DFT results

Q: What does transition-state theory on RPBE-D3(0) on r2SCAN+rVV10 geometries give for one H2S molecule on free-standing monolayer h-BN with a six-atom hole (one ring) whose 6 rim atoms each carry one H (remark: not checked against measurements; rough, by a factor of ten or more; no tunnelling)?
A: The log10 of the crossing frequency in s⁻¹ through a single pore from the gas at 1 bar, 25 °C is -26.9 and the log10 of the crossing frequency in s⁻¹ through a single pore from the gas at 1 bar, 400 °C is -9.4.